Relaxed structures from a DFT study of B on Ga's site at the threading screw (c-type) dislocation in GaN (P63mc)

They can include metastable forms and reference structures, such as a clean host or a free molecule. Learned potentials proposed many of the starting structures, and made any amorphous part.

The defect in the dipole's cell (BGa335N336, charge -2), relaxed in r2SCAN:
672
Lattice="17.5781 -19.2567 2.5678 20.6375 19.2567 -2.5087 0 0 10.3674" pbc="T T T"
N 15.379 13.312 -1.415
N 16.963 10.541 -1.344
N 23.313 10.562 -1.287
N 24.9 13.328 -1.281
N 20.139 10.552 -1.238
N 18.552 13.311 -1.198
N 21.727 13.322 -1.159
N 20.128 16.081 -0.96
N 23.302 16.091 -0.99
Ga 13.748 8.712 -0.923
Ga 26.518 8.724 -0.855
Ga 15.342 11.471 -0.815
Ga 15.34 5.957 -0.655
Ga 16.936 8.712 -0.683
Ga 24.925 11.475 -0.715
Ga 24.914 5.981 -0.635
Ga 20.132 8.718 -0.587
Ga 23.326 8.725 -0.645
Ga 18.534 11.463 -0.621
Ga 21.73 11.47 -0.589
Ga 16.933 14.215 -0.589
Ga 18.534 5.968 -0.499
Ga 21.726 5.976 -0.491
Ga 20.129 14.214 -0.467
Ga 23.324 14.221 -0.505
N 4.265 3.244 -0.254
Ga 16.946 3.216 -0.318
Ga 20.133 3.224 -0.264
Ga 23.311 3.233 -0.32
Ga 18.519 16.958 -0.262
Ga 21.708 16.964 -0.231
Ga 12.198 0.462 0.027
Ga 15.382 0.468 -0.001
Ga 18.566 0.47 0.013
Ga 21.744 0.48 0.021
Ga 24.913 0.504 -0.01
N 32.888 3.263 -0.021
N 7.503 3.234 0.058
N 9.267 0.39 0.238
Ga 2.648 2.288 0.226
Ga 17.005 -2.286 0.329
Ga 34.476 2.268 0.35
Ga 23.386 -2.263 0.375
Ga 5.837 2.287 0.352
Ga 13.825 -2.286 0.489
N 9.054 5.955 0.5
N 31.193 5.961 0.522
Ga 26.572 -2.232 0.578
Ga 31.132 2.554 0.608
N 10.619 8.71 0.688
Ga 24.983 -5.009 0.769
N 8.952 -3.151 0.787
N 10.74 3.219 0.81
Ga 32.88 5.04 0.842
N 29.649 8.742 0.772
N 7.434 -5.93 0.936
Ga 12.244 -5.031 0.919
Ga 10.637 -2.248 0.947
Ga 9.054 2.387 0.874
Ga 7.397 5.036 0.87
N 29.227 3.411 0.959
N 12.219 5.951 0.971
N 27.984 6.063 0.993
N 13.789 8.705 1.033
Ga 26.571 -7.769 1.066
N 31.372 -3.142 1.1
Ga 8.987 7.787 1.144
N 26.452 8.77 1.1
N 15.387 11.451 1.139
Ga 10.65 -7.784 1.16
Ga 28.159 -4.977 1.152
N 24.889 11.51 1.24
N 5.821 -3.168 1.323
N 15.364 5.926 1.302
N 24.87 5.97 1.318
N 16.957 8.694 1.271
N 23.299 8.729 1.309
N 18.551 11.465 1.331
Ga 29.74 -7.77 1.428
Ga 9.066 -4.992 1.377
N 13.794 3.141 1.443
N 26.364 3.183 1.401
Ga 10.582 5.03 1.39
N 20.129 8.71 1.366
N 21.722 11.483 1.364
N 16.98 14.225 1.362
N 23.31 14.256 1.45
Ga 7.48 -7.78 1.52
N 34.531 -3.172 1.494
Ga 29.738 -2.152 1.482
Ga 29.611 5.139 1.465
N 18.539 5.939 1.456
N 21.71 5.954 1.463
Ga 12.162 7.796 1.532
N 20.142 14.236 1.486
Ga 31.324 -5.003 1.643
N 16.958 3.17 1.639
N 23.276 3.188 1.637
Ga 28.079 7.858 1.598
Ga 13.753 10.55 1.633
N 7.169 -0.375 1.668
N 28.23 0.391 1.686
N 20.126 3.183 1.691
Ga 26.51 10.585 1.743
N 18.562 16.992 1.689
N 21.724 17.002 1.723
Ga 5.88 -5.036 1.796
N 1.036 -0.411 1.845
N 4.175 -0.393 1.806
N 32.865 -0.361 1.754
Ga 15.341 7.791 1.838
Ga 15.36 13.276 1.818
Ga 7.402 -2.257 1.897
N 36.077 -0.413 1.897
Ga 28.015 2.332 1.942
Ga 13.747 5.033 1.871
Ga 26.502 5.058 1.862
Ga 24.917 7.817 1.88
Ga 16.943 10.538 1.886
Ga 23.328 10.564 1.943
Ga 24.926 13.324 1.949
N 29.551 -0.236 2.005
N 12.25 0.292 1.982
N 15.408 0.397 1.955
N 18.578 0.419 1.968
N 21.759 0.424 1.979
N 24.956 0.413 1.954
Ga 18.536 7.797 2.003
Ga 21.729 7.808 2.018
Ga 20.135 10.55 1.992
Ga 18.54 13.292 2.03
Ga 32.898 -2.271 2.097
Ga 12.227 2.222 2.058
Ga 16.941 5.046 2.104
Ga 23.32 5.06 2.11
Ga 21.732 13.304 2.071
N 18.638 -16.019 2.242
Ga 4.254 -2.282 2.191
N 2.636 2.351 2.182
Ga 20.133 5.054 2.176
Ga 23.325 16.059 2.238
N 15.441 -16.023 2.29
N 17.011 -2.337 2.284
N 20.2 -2.328 2.264
N 23.403 -2.327 2.334
Ga 8.809 0.344 2.311
Ga 15.373 2.29 2.324
Ga 24.882 2.311 2.314
N 34.47 2.345 2.31
N 5.815 2.379 2.301
Ga 20.131 16.044 2.27
N 13.835 -2.361 2.441
Ga 18.549 2.301 2.407
Ga 21.723 2.308 2.411
N 17.011 -13.285 2.498
N 20.221 -13.281 2.506
N 18.609 -5.072 2.487
N 21.807 -5.065 2.529
Ga 31.347 0.612 2.525
N 13.8 -13.271 2.642
N 18.611 -10.547 2.605
N 17.01 -7.813 2.633
N 20.211 -7.807 2.615
N 15.416 -5.082 2.591
N 26.639 -2.355 2.556
Ga 34.466 0.445 2.639
Ga 2.607 0.461 2.584
Ga 5.723 0.473 2.586
Ga 37.658 0.453 2.65
N 31.232 2.504 2.582
N 23.431 -13.285 2.688
N 15.406 -10.55 2.686
N 21.817 -10.544 2.68
N 23.412 -7.8 2.748
N 25.005 -5.053 2.724
Ga 17.001 -0.454 2.706
Ga 20.177 -0.447 2.708
Ga 23.367 -0.436 2.729
Ga 26.576 -0.438 2.719
Ga 17.037 -16.974 2.788
N 13.81 -7.819 2.806
Ga 13.844 -0.459 2.759
N 8.969 2.271 2.83
N 7.426 5.062 2.824
N 32.854 5.113 2.796
N 12.195 -10.54 2.928
N 25.017 -10.547 2.91
N 12.233 -5.091 2.872
N 10.682 -2.421 2.907
N 26.601 -7.797 3.022
Ga 18.613 -3.203 2.981
Ga 21.801 -3.19 3.012
Ga 4.21 3.213 2.972
Ga 15.416 -14.23 3.11
Ga 18.612 -14.221 3.052
Ga 21.798 -14.218 3.143
N 10.611 -7.77 3.117
N 28.202 -5.064 3.107
Ga 15.442 -3.213 3.073
Ga 10.718 -0.535 3.113
N 9.033 7.771 3.103
Ga 17.016 -11.474 3.236
Ga 20.203 -11.465 3.237
Ga 17.026 -5.964 3.208
Ga 20.208 -5.952 3.181
Ga 25.003 -3.163 3.173
Ga 32.897 3.218 3.181
Ga 15.43 -8.725 3.347
Ga 18.613 -8.714 3.257
Ga 21.798 -8.704 3.319
Ga 23.392 -5.939 3.303
N 9.014 -4.991 3.338
Ga 7.382 3.182 3.27
Ga 13.829 -11.472 3.393
Ga 23.387 -11.463 3.398
N 29.785 -7.791 3.385
Ga 13.852 -5.981 3.393
Ga 12.303 -3.243 3.373
N 29.917 -2.447 3.44
N 10.628 4.974 3.352
N 29.626 5.095 3.409
Ga 24.977 -8.704 3.529
N 7.432 -7.749 3.479
N 12.203 7.757 3.49
Ga 12.236 -8.714 3.585
Ga 26.562 -5.942 3.585
N 31.414 -5.07 3.595
N 28.056 7.821 3.555
N 13.79 10.533 3.59
Ga 10.642 -11.477 3.708
Ga 10.657 -5.938 3.741
Ga 28.192 -3.223 3.66
Ga 8.981 5.932 3.724
N 26.483 10.575 3.699
N 5.848 -4.979 3.755
N 13.793 4.989 3.829
N 26.453 5.06 3.822
Ga 31.304 5.955 3.754
N 15.373 7.768 3.794
N 24.888 7.811 3.835
N 16.963 10.539 3.84
N 15.378 13.306 3.77
Ga 9.064 -8.694 3.928
Ga 28.152 -8.701 3.856
N 7.435 -2.172 3.856
N 27.942 2.294 3.876
Ga 29.638 3.235 3.944
Ga 10.573 8.71 3.916
N 20.139 10.551 3.945
N 23.312 10.565 3.897
N 24.899 13.331 3.904
Ga 29.749 -5.948 4.005
Ga 9.083 -3.168 3.992
N 33.002 -2.254 4.046
N 12.24 2.178 4.003
Ga 10.566 3.143 4.002
N 18.547 7.783 3.957
N 21.719 7.797 3.971
Ga 29.704 8.716 4.001
N 18.554 13.308 3.982
N 21.728 13.321 4.025
N 4.264 -2.233 4.147
Ga 29.726 -0.64 4.081
N 16.959 5.015 4.059
N 20.13 5.03 4.13
N 23.295 5.043 4.065
Ga 7.48 -5.931 4.163
Ga 12.153 5.94 4.199
Ga 28.095 5.991 4.238
N 20.13 16.077 4.224
N 23.303 16.091 4.193
Ga 31.386 -3.27 4.348
N 15.376 2.248 4.278
N 24.853 2.284 4.265
Ga 13.748 8.711 4.262
Ga 26.514 8.735 4.335
N 18.546 2.266 4.361
N 21.708 2.276 4.365
Ga 15.342 11.468 4.371
Ga 5.9 -3.177 4.549
N 31.352 0.404 4.487
N 2.66 0.502 4.536
N 5.859 0.536 4.518
Ga 15.34 5.957 4.529
Ga 24.916 5.989 4.545
Ga 16.936 8.711 4.501
Ga 23.325 8.728 4.539
Ga 24.923 11.478 4.471
N 34.512 0.48 4.597
N 37.693 0.493 4.602
Ga 26.484 3.267 4.632
Ga 20.132 8.718 4.596
Ga 18.535 11.461 4.561
Ga 21.73 11.47 4.594
Ga 16.937 14.213 4.587
N 17.029 -16.918 4.743
Ga 34.522 -3.219 4.713
N 13.773 -0.509 4.715
N 16.968 -0.492 4.661
N 20.142 -0.484 4.661
N 23.288 -0.483 4.68
N 26.352 -0.505 4.662
Ga 13.739 3.204 4.666
Ga 18.535 5.968 4.685
Ga 21.727 5.978 4.693
Ga 20.129 14.211 4.717
Ga 23.323 14.221 4.679
N 18.592 -3.229 4.936
Ga 7.511 -0.405 4.907
Ga 27.954 0.531 4.886
N 4.264 3.244 4.928
Ga 16.945 3.217 4.866
Ga 20.132 3.227 4.922
Ga 23.31 3.243 4.868
Ga 18.52 16.952 4.919
N 18.613 -14.173 5.007
N 15.389 -3.234 5.03
N 21.792 -3.225 4.968
Ga 32.9 -0.496 5.047
Ga 4.265 -0.45 5.04
Ga 21.71 16.963 4.951
N 15.412 -14.176 5.067
N 21.808 -14.165 5.096
N 20.207 -5.965 5.136
N 24.996 -3.222 5.132
Ga 1.065 -0.46 5.072
Ga 36.093 -0.471 5.113
N 10.467 -0.405 5.093
N 32.848 3.21 5.108
N 17.01 -11.441 5.19
N 20.212 -11.437 5.19
N 18.61 -8.704 5.211
N 17.003 -5.969 5.162
Ga 12.197 0.463 5.21
Ga 15.38 0.468 5.183
Ga 18.56 0.471 5.197
Ga 21.726 0.482 5.206
Ga 24.864 0.507 5.18
N 7.503 3.234 5.241
N 13.809 -11.437 5.349
N 15.406 -8.705 5.302
N 21.814 -8.704 5.273
N 13.796 -5.966 5.35
N 23.412 -5.965 5.259
N 12.168 -3.208 5.337
N 23.413 -11.447 5.352
N 9.267 0.391 5.421
Ga 2.645 2.289 5.409
Ga 15.427 -16.063 5.511
Ga 18.612 -16.051 5.469
N 12.2 -8.701 5.542
N 25.013 -8.718 5.486
N 26.61 -5.966 5.543
Ga 17.004 -2.285 5.513
Ga 20.189 -2.279 5.492
Ga 5.836 2.288 5.536
Ga 34.473 2.272 5.542
N 28.206 -3.206 5.602
Ga 23.375 -2.262 5.56
Ga 17.012 -13.307 5.725
Ga 20.197 -13.296 5.735
N 10.606 -11.453 5.668
N 10.593 -5.936 5.701
Ga 18.609 -5.036 5.717
Ga 13.824 -2.285 5.673
Ga 31.348 2.021 5.728
N 9.054 5.955 5.684
N 31.237 5.951 5.709
Ga 18.607 -10.547 5.835
N 28.198 -8.723 5.814
Ga 20.204 -7.787 5.845
Ga 15.425 -5.042 5.821
Ga 21.796 -5.027 5.759
Ga 26.553 -2.232 5.769
Ga 13.835 -13.304 5.883
Ga 23.38 -13.299 5.914
Ga 15.424 -10.551 5.919
Ga 21.794 -10.541 5.91
N 9.02 -8.696 5.885
Ga 17.018 -7.795 5.865
N 29.701 3.122 5.926
N 10.619 8.71 5.872
Ga 13.833 -7.797 6.036
Ga 23.39 -7.782 5.977
N 29.789 -5.948 5.963
Ga 24.978 -5.012 5.95
N 8.952 -3.148 5.971
N 10.74 3.219 5.993
Ga 32.865 4.96 6.023
N 29.662 8.719 5.958
Ga 24.979 -10.548 6.138
N 7.433 -5.925 6.12
Ga 12.245 -5.028 6.103
Ga 10.636 -2.247 6.131
Ga 9.054 2.388 6.058
Ga 7.397 5.036 6.054
Ga 12.239 -10.55 6.155
N 28.079 5.939 6.183
N 12.22 5.95 6.155
N 13.789 8.703 6.217
Ga 10.652 -7.776 6.345
Ga 26.566 -7.777 6.251
Ga 28.14 -4.997 6.343
N 31.378 -3.154 6.274
Ga 8.987 7.787 6.328
N 26.489 8.723 6.288
N 15.389 11.445 6.324
N 24.903 11.492 6.425
N 5.821 -3.166 6.507
N 15.366 5.925 6.486
N 24.904 5.951 6.501
N 16.96 8.69 6.455
N 20.137 8.702 6.549
N 23.313 8.718 6.493
N 18.561 11.45 6.514
N 21.729 11.475 6.548
N 17.002 14.187 6.538
Ga 29.74 -7.773 6.612
Ga 9.066 -4.989 6.561
Ga 29.681 -2.206 6.629
N 13.796 3.141 6.627
N 26.518 3.169 6.58
Ga 29.73 4.944 6.57
Ga 10.583 5.03 6.574
N 18.545 5.936 6.64
N 21.725 5.947 6.647
N 23.318 14.249 6.634
Ga 7.479 -7.773 6.705
N 34.532 -3.176 6.665
Ga 12.162 7.796 6.716
N 20.15 14.228 6.671
Ga 31.323 -5.004 6.836
N 28.103 0.342 6.83
N 16.964 3.169 6.823
N 23.326 3.185 6.821
Ga 28.121 7.779 6.776
Ga 13.753 10.55 6.817
N 7.171 -0.375 6.852
N 20.143 3.181 6.877
Ga 26.526 10.556 6.925
N 18.573 16.983 6.874
N 21.732 16.999 6.906
Ga 5.88 -5.034 6.98
N 1.05 -0.414 7.026
N 4.179 -0.393 6.989
N 32.916 -0.385 7.033
N 29.384 -0.328 7.03
Ga 15.342 7.79 7.022
Ga 15.364 13.274 6.997
Ga 7.403 -2.256 7.081
N 36.115 -0.424 7.07
N 15.408 0.396 7.139
N 24.939 0.415 7.138
Ga 28.195 2.268 7.098
Ga 13.748 5.033 7.055
Ga 26.537 5.038 7.062
Ga 24.932 7.802 7.065
Ga 16.946 10.535 7.069
Ga 23.336 10.555 7.126
Ga 24.934 13.313 7.132
N 12.25 0.291 7.166
N 18.577 0.419 7.152
N 21.755 0.426 7.163
Ga 12.229 2.221 7.243
Ga 18.54 7.794 7.187
Ga 21.737 7.801 7.202
Ga 20.143 10.541 7.176
Ga 18.555 13.271 7.214
Ga 32.906 -2.289 7.313
Ga 16.945 5.046 7.288
Ga 23.338 5.056 7.296
Ga 21.74 13.298 7.254
N 18.634 -16.019 7.423
Ga 4.255 -2.281 7.374
N 20.198 -2.327 7.448
N 2.647 2.351 7.365
Ga 20.141 5.053 7.361
Ga 23.331 16.054 7.421
N 15.432 -16.026 7.462
N 17.01 -2.337 7.468
N 23.398 -2.323 7.519
Ga 8.811 0.345 7.494
N 31.759 1.848 7.507
Ga 15.377 2.29 7.508
Ga 24.954 2.312 7.486
N 5.82 2.38 7.485
N 34.555 2.357 7.49
Ga 20.141 16.038 7.451
N 13.835 -2.362 7.625
Ga 18.559 2.301 7.59
Ga 21.75 2.309 7.593
N 17.01 -13.289 7.68
N 20.221 -13.282 7.69
N 18.608 -5.073 7.671
N 21.805 -5.064 7.713
N 26.629 -2.342 7.747
N 13.792 -13.303 7.841
N 18.61 -10.549 7.789
N 17.008 -7.817 7.819
N 20.21 -7.807 7.799
N 15.416 -5.083 7.775
Ga 2.615 0.462 7.768
Ga 5.726 0.474 7.769
Ga 34.553 0.465 7.823
Ga 37.681 0.454 7.832
N 23.431 -13.286 7.872
N 15.401 -10.559 7.874
N 21.817 -10.544 7.864
N 23.411 -7.8 7.932
N 25.002 -5.053 7.906
Ga 13.844 -0.46 7.943
Ga 17.001 -0.454 7.891
Ga 20.176 -0.445 7.893
Ga 23.363 -0.43 7.916
Ga 26.562 -0.422 7.918
B 31.985 0.518 7.912
Ga 17.032 -16.973 7.97
N 13.811 -7.822 7.99
N 8.971 2.272 8.014
N 32.813 5.003 7.983
N 7.427 5.063 8.008
N 12.197 -10.548 8.112
N 25.017 -10.547 8.094
N 12.233 -5.094 8.056
N 10.683 -2.423 8.091
Ga 18.612 -14.222 8.237
N 26.6 -7.795 8.207
Ga 18.613 -3.203 8.165
Ga 21.8 -3.189 8.196
Ga 4.216 3.215 8.156
Ga 15.42 -14.238 8.3
Ga 21.798 -14.218 8.327
N 10.611 -7.778 8.302
N 28.194 -5.053 8.304
Ga 15.442 -3.214 8.257
Ga 10.718 -0.537 8.298
N 9.033 7.772 8.286
Ga 17.015 -11.478 8.42
Ga 20.203 -11.465 8.421
Ga 18.613 -8.715 8.441
Ga 17.025 -5.966 8.392
Ga 20.207 -5.952 8.365
Ga 25.003 -3.163 8.353
Ga 32.856 3.095 8.378
Ga 15.427 -8.732 8.533
Ga 21.798 -8.704 8.503
Ga 23.391 -5.938 8.486
N 9.015 -4.996 8.522
Ga 7.384 3.183 8.454
N 10.628 4.975 8.536
N 29.589 4.973 8.537
Ga 13.821 -11.493 8.578
Ga 23.386 -11.463 8.582
N 29.783 -7.793 8.568
Ga 13.852 -5.984 8.577
Ga 12.303 -3.246 8.557
N 29.918 -2.471 8.573
Ga 24.976 -8.704 8.713
N 7.438 -7.76 8.662
N 12.203 7.758 8.674
N 28.059 7.792 8.728
Ga 12.237 -8.723 8.771
Ga 26.56 -5.938 8.771
N 31.413 -5.078 8.785
Ga 28.211 -3.196 8.85
N 13.79 10.536 8.774
Ga 10.651 -11.5 8.904
Ga 10.657 -5.945 8.925
N 5.852 -4.984 8.938
Ga 29.854 -0.543 8.916
Ga 8.981 5.933 8.908
Ga 31.246 5.88 8.921
N 26.487 10.565 8.879
Ga 28.151 -8.701 9.039
N 7.437 -2.174 9.04
N 27.908 2.222 9.045
N 13.792 4.989 9.012
N 26.444 5.034 9.016
N 15.373 7.769 8.978
N 24.889 7.802 9.018
Ga 9.065 -8.712 9.112
N 18.547 7.783 9.14
Ga 10.574 8.712 9.099
Ga 29.747 -5.947 9.184
Ga 9.083 -3.172 9.175
N 33.05 -2.37 9.242
N 31.576 0.123 9.225
N 12.241 2.178 9.188
Ga 10.566 3.143 9.186
N 16.959 5.015 9.243
N 23.293 5.037 9.249
N 21.72 7.795 9.155
Ga 29.699 8.699 9.182
Ga 7.482 -5.939 9.347
N 4.267 -2.235 9.33
N 20.129 5.028 9.314
N 24.843 2.268 9.432
Ga 29.542 3.16 9.398
Ga 12.153 5.941 9.382
Ga 28.097 5.955 9.408
Ga 31.368 -3.259 9.521
N 15.376 2.248 9.462
N 18.546 2.264 9.544
N 21.708 2.272 9.545
Ga 5.903 -3.181 9.732
N 2.664 0.502 9.72
N 5.861 0.536 9.702
N 16.972 -0.492 9.845
N 20.153 -0.484 9.847
N 34.549 0.483 9.78
N 37.704 0.49 9.787
Ga 13.739 3.204 9.849
Ga 26.478 3.231 9.815
N 17.058 -16.918 9.925
Ga 34.56 -3.275 9.903
N 13.775 -0.51 9.899
N 23.32 -0.481 9.869
N 26.444 -0.489 9.887
N 18.594 -3.229 10.12
Ga 7.512 -0.407 10.091
Ga 28.129 0.455 10.077
N 18.615 -14.17 10.192
N 15.39 -3.236 10.214
N 21.799 -3.223 10.152
Ga 32.964 -0.573 10.165
Ga 4.268 -0.451 10.223
N 15.416 -14.172 10.255
N 21.81 -14.163 10.281
N 17.002 -5.973 10.346
N 20.209 -5.964 10.32
N 25.012 -3.22 10.315
Ga 1.072 -0.463 10.257
Ga 36.11 -0.477 10.305
N 10.467 -0.407 10.277
N 17.009 -11.439 10.373
N 20.212 -11.435 10.374
N 18.61 -8.703 10.394
N 23.417 -5.962 10.443
N 13.793 -11.47 10.532
N 23.414 -11.445 10.536
N 15.4 -8.717 10.487
N 21.815 -8.702 10.457
N 13.795 -5.972 10.534
N 12.168 -3.211 10.521
Ga 15.465 -16.056 10.701
Ga 18.628 -16.048 10.654
N 12.196 -8.719 10.728
N 25.017 -8.712 10.67
N 26.621 -5.95 10.73
Ga 20.194 -2.28 10.675
N 28.263 -3.155 10.817
Ga 17.012 -13.302 10.911
Ga 20.198 -13.293 10.919
N 10.599 -11.498 10.862
N 10.593 -5.943 10.885
Ga 18.608 -5.038 10.9
Ga 21.798 -5.026 10.942
Ga 18.606 -10.545 11.019
N 28.2 -8.72 10.997
Ga 17.013 -7.8 11.048
Ga 20.204 -7.787 11.029
Ga 15.424 -5.045 11.005
Ga 13.799 -13.351 11.051
Ga 23.381 -13.297 11.098
Ga 15.411 -10.568 11.099
Ga 21.794 -10.539 11.093
N 9.021 -8.71 11.068
N 29.795 -5.946 11.143
Ga 13.828 -7.806 11.219
Ga 23.392 -7.78 11.161
Ga 12.228 -10.575 11.339
Ga 24.981 -10.545 11.322
